First-principles data

The (010) surface of InAlP2 (space group Cm) (8.0 Å film) was studied in HSE06@PBE, where its conduction band minimum below the vacuum level equals 3.43 eV.
Within HSE06@PBE, a freestanding sheet of ordered In0.5Ga0.5S (space group R3m, no. 160) (2 layers) (remark: doubtful) is found to have a conduction band minimum below the vacuum level of 4.56 eV.
a GaAlO3(0001) slab (space group R-3, no. 148) (4.4 Å film) was studied in DFT-PBEsol, where its conduction band minimum below the vacuum level equals 3.11 eV.
Within DFT-r2SCAN, the (110) surface of zinc-blende GaN (space group F-43m) (9.5 Å film) is found to have a conduction band minimum below the vacuum level of 3.97 eV. When GaN (P63mc) is measured, the electron affinity is 4.11 eV.
Within DFT-r2SCAN, a sheet of GeBiSbTe4 (space group R3m) (2 layers) (remark: doubtful) is found to have a conduction band minimum below the vacuum level of 4.09 eV.
Within DFT-r2SCAN, a ZnGa2S4(101) slab (space group I-42m, no. 121) (4.7 Å film) is found to have a conduction band minimum below the vacuum level of 3.98 eV.
an In2Ga3As4Sb(010) slab (space group Cm, no. 8) (6.3 Å film) was studied in revTPSS, where its conduction band minimum below the vacuum level equals 4.68 eV.
a CdHgZn3S5(11-20) slab (space group R3m, no. 160) (7.8 Å film) was studied in rev-vdW-DF2, where its conduction band minimum below the vacuum level equals 4.26 eV.